Calculated properties

Compound; Symmetry; Case; Functional; Remark; Valence band maximum below the vacuum level [eV]; measured
Cl2 Zn1; #122; (110) face, 5.8 Å film; PBE+D3; -; 7.3; -
As1 B1; #42; 2D slab, 2 layers; DFT-r2SCAN; doubtful: the cell's symmetry or starting geometry may have kept it from a lower structure; 5.0; -
ScAl2P3; P-6m2; (11-20) surface, 3.6 Å film; DFT-PBE; -; 5.1; -
In1 Sb3 Se2 Te4; #6; 2D slab, 2 layers; PBEsol+D3(BJ); doubtful; 4.6; -
Al1 Sb2 Sc1; #160; (11-20) face, 4.5 Å film; DFT-HSE06; doubtful: the cells may differ in a second way, such as a distortion that only some of them made, so their differences needn't come from the stated change; 5.3; -
BN; -; Si substituting for B in a sheet, 1 in 16; DFT-PBE; -; 4.6; -
MgZnO2; Pmc21; (010) surface, 5.6 Å film; r2SCAN+rVV10; -; 5.4; -
Ga1 N1; -; (10-10) face, 11.0 Å film; PBE+D4; -; 5.6; "Ga1 N1 (P63mc): ionisation energy 7.5 eV (p-type; sum of electron affinity and band gap)"
hexagonal CdTe; #186; (11-20) face, 4.6 Å film; DFT-HSE06; -; 6.0; CdTe (phase not stated): ionisation energy 5.78 eV (photothreshold)
ordered InSe0.5S0.5; #160; 2D slab, 4 layers; HSE06@PBE; doubtful; 5.7; -
As1 Se3 Tl3; #160; (11-20) face, 9.7 Å film; HSE06@PBE; -; 5.0; -
S6 Sn2 Zr1; -; point defect V(S)^0 (next to 2 Sn and 1 Zr) in a sheet, 27-atom cell; DFT-PBEsol; -; 6.0; -
Cd1 Mg3 O6 Zn2; #157; (10-10) face, 14.9 Å film; HSEsol; -; 6.9; -
Zn2AsBr; R3m; (11-20) surface, 6.1 Å film; WC; -; 5.4; -
Al1 Ga1 In1 P3; #44; (010) face, 9.9 Å film; PBE+D3(BJ); -; 5.3; -
ordered BiSbSe0.5Te2.5; #6; 2D slab, 2 layers; HSE06@PBE; doubtful; 4.8; -